Computed values

r2SCAN+rVV10 gives MgCp2 adsorbed on bare θ-TaN(0001), ending in Ta (coverage 1.12 × 10¹⁴ cm⁻², molecular state) (remark: this method missed its lab check; partly dissociated, with a bond stretched by over 18%; the surface is metastable, as it has a lower form; at best metastable, as a reacted form is lower in r2SCAN+rVV10) an adsorption energy (negative if bound) of -3.71 eV.
BEEF-vdW on rescaled rev-vdW-DF2 geometries gives one Al atom filling a single Si vacancy 5.0 Å beneath the Ni/Si-terminated (010) facet of NiSi (lattice constants ordered b < a < c) (remark: the same calculation in rev-vdW-DF2 missed its lab check on pure metals) a substitution energy (Al taken from solid Al, Si returned to solid Si) of -0.05 eV.
PBEsol on r2SCAN geometries gives ruthenium at the aluminum position in TiAlN2 (I4_1/amd) (ordered alloy) (remark: not checked against measurements) a solution energy (against bulk Ru and bulk Al) of 3.09 eV.
DD-PBE0 on HSE06 geometries gives yttrium at the silicon position in beta-trisilicon tetranitride (P6_3/m) (charge +1, spin 1, about Cs symmetry, nucleus: Si with 4 N at 1.70 to 1.78 Å, 1.78 Å from the atom with the most spin) (remark: the isotropic part lacks core polarization) an isotropic ²⁹Si hyperfine coupling a of 21.2 MHz and an axial ²⁹Si hyperfine coupling b (A∥ = a + 2b) of -0.77 MHz.
optB88-vdW//rev-vdW-DF2 predicts that NBN* → BN* + N* on Ru(10-15) (remark: the same calculation in rev-vdW-DF2 missed its lab check; the barrier may be too low, as DFT didn't follow the whole path) has an activation barrier from the adsorbed reactant of 1.18 eV.
r2SCAN+rVV10 predicts that the reaction O-[C5H13O2Si]* + Hf(MeCp)2Me(OMe) → O-Hf(MeCp)2(OMe)* + [C5H13O2Si]Me* (Hf(MeCp)2Me(OMe) = methoxo(methyl)bis(methylcyclopentadienyl)hafnium) at a full inhibitor layer of trimethoxy(propyl)silane (bound by Si(nPr)(OMe)3 + H* → SiC5H13O2* + CH4O; 2.5 per nm²), less one molecule per cell, on amorphous HfO2 surface bearing 6.7 OH groups per nm² (in-plane cell area 1.19 nm²) (remark: not checked against measurements; a spectator ligand has slipped on or left its metal; one patch of a glass that a learned potential made) has a reaction energy (from the separated reactants to the adsorbed products) of 0.05 eV.
r2SCAN+rVV10 gives Ir(111) under a methylated silica monolayer that faces it with 4 hydroxyl groups per Si8O12 cell (a model of a low-k dielectric) (remark: an idealized interface) a shortest Ir-H distance of 2.44 Å, a shortest Ir-O distance of 2.25 Å, a shortest Ir-Si distance of 3.64 Å, a work function including the monolayer's own dipole of 3.77 eV and a Bader charge of the monolayer per cell of -0.05 e.
r2SCAN+rVV10 predicts that the reaction C2H4(g) → C2H4* (addition to dangling bonds; one C atom bonds to each site) at neighbouring atoms of two dimers in one row (bare Si and bare Si) on clean Si(001)-(2×1) (in-plane supercell area 2.36 nm²) has a C-Si distance at the transition state (a bond that the reaction forms, shorter of two) of 2.14 Å, a C-Si distance at the transition state (a bond that the reaction forms, longer of two) of 3.32 Å and a lower bound on the transition state's imaginary frequency of 91 cm-1.
DFT-r2SCAN gives interstitial H in amorphous InGaZnO4 (charge +1, as a hydroxyl whose O is bonded to Ga at 1.92 Å, Zn at 2.16 Å, with the next O 1.92 Å from H) (remark: a learned potential made the glass; this method's wavenumbers just missed their lab check) a harmonic O-H stretch wavenumber of 3556 cm-1, a O-H bond length of 0.975 Å and a Bader charge of H of 0.58 e.
PBE0-D3(BJ)//ωB97X-D3(BJ) gives the gas-phase dissociative ionization e⁻ + MoCl3(OiPr) → MoCl2(OiPr)⁺ + Cl + 2 e⁻ (remark: not checked against measurements) a thermochemical threshold energy at 0 K of 11.16 eV.
B2GP-PLYP-D3(BJ)//ωB97X-D3(BJ) predicts that gaseous Zn(CH2tBu)Cl (name: chloro(neopentyl)zinc) has a vertical ionization energy of 9.95 eV.
scalar-relativistic r2SCAN predicts that a single gas-phase pair of neutral Al and Cs atoms (energetically most favorable electronic state identified) has a highest occupied orbital energy (2 Å apart) of -3.20 eV, a highest occupied orbital energy (2.2 Å apart) of -3.04 eV, a highest occupied orbital energy (2.4 Å apart) of -2.88 eV, a highest occupied orbital energy (2.6 Å apart) of -2.73 eV and a highest occupied orbital energy (2.8 Å apart) of -2.60 eV.
r2SCAN+rVV10 gives a 4-atom Mg cluster on Cu(111) (lowest heaped or upright form) a shortest Mg-Mg distance within the cluster of 3.00 Å, a shortest distance to a surface Cu atom of 2.47 Å, a net Bader charge on the cluster of 2.65 e, a net Hirshfeld spin moment on the cluster of 0.0 μB and an adhesion energy against the free cluster frozen in this shape (positive if bound) of 5.31 eV.
CCSD(T)//ωB97X-D3(BJ) predicts that the reaction SiHClI2(g) → SiClI2(g) + H(g) (remark: not checked against measurements) has a bond dissociation energy at 0 K of 3.66 eV.
r2SCAN+rVV10 predicts that a parallel bilayer of GaSe-type AlS on H-MoTe2 in AbA AbbA stacking (stacking written from the bottom layer up, anion sites capitalized, lattice mismatch fully accommodated by strain) (remark: not checked against measurements) has an energy relative to AbA BccB stacking of 65.42 meV per unit cell, an interlayer spacing between the facing atomic planes of 4.053 Å and an electrostatic potential step (vacuum above minus below) of 38.1 mV.
LAK on r2SCAN geometries gives an O atom (bonded to 1 In, 1 Ga and 2 Zn; 3.86 Å from the defect) at an O vacancy holding two H (charge +2; as one H on metal and a hydroxyl; the missing O was bonded to 1 In and 3 Zn; nearest metals Zn at 2.0 Å, Zn at 2.0 Å, In at 2.1 Å, Zn at 2.4 Å and Zn at 3.6 Å) in amorphous In-Ga-Zn-O (In:Ga:Zn = 1:1:2) (remark: such values missed their lab check; a learned potential made the glass) a quadrupole coupling C_Q of ¹⁷O of -2.46 MHz.
PBEsol + SOC + Boltzmann transport gives clean, flat fcc Ir(511) surface (1×1 surface unit cell) (remark: the same calculation in r2SCAN missed its lab check) a diffuseness 1 - p of electron scattering (share of drift momentum lost, 0 if specular) of 0.713, an added resistivity times thickness per surface of a thick film (averaged over current directions) of 5.53 μΩ cm nm, an added resistivity times thickness per surface of a thick film (current along [01-1]) of 4.10 μΩ cm nm, an added resistivity times thickness per surface of a thick film (current along [2-5-5]) of 6.96 μΩ cm nm, a diffuseness 1 - p of electron scattering (share of drift momentum lost, 0 if specular) (before relaxation) of 0.681 and an added resistivity times thickness per surface of a thick film (if it were fully diffuse) of 7.75 μΩ cm nm.
rev-vdW-DF2 predicts that the Langmuir–Hinshelwood step N2H4* + Br* → NH2NH* + HBr* on the (110) surface of Mo precovered with 3.6 Br per nm² (slab cell with a surface area of 1.12 nm²) has a N-H distance in the transition state (breaking bond) of 2.41 Å, a H-Br distance in the transition state (forming bond) of 1.47 Å, a magnitude of the transition state's imaginary frequency (rigid slab) of 237 cm-1, a net Bader charge on the adsorbate in the transition state of -0.45 e and a zero-point correction to the forward barrier of -0.19 eV.
CCSD(T)//ωB97X-D3(BJ) gives the gas-phase DEA reaction WCl3 + e⁻ → WCl2 + Cl⁻ (remark: not checked against measurements; a ground state's spin is unsure) a thermochemical threshold energy at 0 K of 0.85 eV.
LDA + Kubo-Greenwood on PBEsol geometries predicts that Pd2Si in amorphous form (quenched from the liquid, stationary atoms) (remark: the same calculation in r2SCAN missed its lab check on glasses; a learned potential made the glass) has a residual resistivity of 156 μΩ cm.
LAK gives Li5Ni3N3 (P-62m) (r2SCAN structure) a product ρλ of resistivity and mean free path (constant mean free path, along a) of 237 ×10⁻¹⁶ Ω m², a product ρλ of resistivity and mean free path (constant mean free path, along c) of 3.97 ×10⁻¹⁶ Ω m² and a product ρλ of resistivity and mean free path (constant mean free path, from the conductivity's mean over directions) of 11.5 ×10⁻¹⁶ Ω m².
DFT-r2SCAN gives an In atom (bonded to 6 O; 2.57 Å from the defect) at interstitial H (charge -1; as a hydroxyl; nearest metals In at 2.6 Å, In at 2.6 Å, Zn at 2.7 Å, In at 2.7 Å and In at 2.9 Å) in amorphous In-Zn oxide (In:Zn = 1:1) (remark: not checked against measurements; a learned potential made the glass; it may ionize in a larger cell; metals trap two of the electrons, and in HSE06 such forms are almost never as stable as charge +1; without the cell's charged background, about 0.2 eV higher per unit of positive charge; with the core hole its sign may differ) an initial-state In 1s binding-energy shift (relative to its element's mean in the defect-free film) of 0.54 eV and an initial-state In 1s binding-energy shift (relative to the same atom without the defect) of -0.14 eV.
DFT-PBEsol gives N at the Cu(111)/TaN(0001) coincidence interface with Ta-terminated WC-type TaN (one solute atom per 0.66 nm², with TaN strained -0.6% and -0.6% to fit a 4:3 surface-cell match at 30° rotation) (remark: the same calculation in r2SCAN missed its lab check; an idealized interface, with no sites tried inside the TaN; the conductor would break within itself first) a Rice-Wang change in the work of separation per solute atom (negative if embrittling) (solute on the TaN fracture surface) of -1.91 eV.
scalar-relativistic Hartree-Fock gives a single gas-phase pair of neutral Zr and Ba atoms (zero of energy at infinitely separated atoms, lowest electronic state obtained) (remark: not checked against measurements) an interaction energy (2.4 Å apart) of 1.725 eV and an interaction energy (2.6 Å apart) of 0.734 eV.